Computed values

At the r²SCAN+rVV10 level, the reaction GeCl4(g) → GeCl3* + Cl* (dissociative adsorption) at two bonded surface atoms (bare Si and bare Si) on otherwise hydrogen-terminated Si(110) surface (1.25 nm² cell) (remark: not checked against measurements) shows an adsorption energy before reaction (negative if bound) of -0.38 eV and a reaction energy relative to the separated reactants of -2.99 eV.
At the r²SCAN+rVV10 level, the reaction O-SiMe3* + MgCp2 → O-Mg(C5H5)* + Si(C5H5)Me3 (inhibitor's displacement; following O-H* + SiMe3(NMe2) → O-SiMe3* + HNMe2; the grafted Si is bonded to one O of the surface) on OH-terminated α-cristobalite SiO<sub>2</sub>(101), 4.9 single SiOH/nm² (1.63 nm² cell) (remark: not checked against measurements) shows an adsorption energy before reaction (negative if bound) of -0.88 eV, an energy of reaction between isolated reactants and isolated products of 0.54 eV, a reaction energy ΔE, separated reactants → separated products, at the most favorable site found of 0.47 eV, an energy change from separated reactants to products still adsorbed on the surface of -0.24 eV and an energy needed to release the adsorbed product into the gas phase of 0.77 eV.
At the HSE06-D3(BJ)//r²SCAN+rVV10 with a CCSD(T) cluster correction level, the etch step (*Ge)2(*SiH)GeH + CH3(g) → (*Ge)2(*SiH)Ge• + CH4(g) (CH3• taking H) on Si<sub>0.5</sub>Ge<sub>0.5</sub>(100)-(2×1), with one H on each dimer atom (1.22 nm² cell) (remark: not checked against measurements; one random arrangement of the alloy) shows an adsorption energy before reaction (negative if bound) of -0.09 eV, an E<sub>rxn</sub>, isolated reactants to isolated products of -1.53 eV, a reaction energy with products still adsorbed, relative to the separated reactants of -1.69 eV and an energy of the desorbed gaseous product relative to its adsorbed state of 0.16 eV.